According to r²SCAN, the niobium germanide Nb3Ge2 (P4/mbm) has a B0 of 187 GPa.
According to rev-vdW-DF2, the thallium gold oxide TlAuO (Fmmm) has an exfoliation energy normalised by in-plane area of 25.4 meV Å⁻².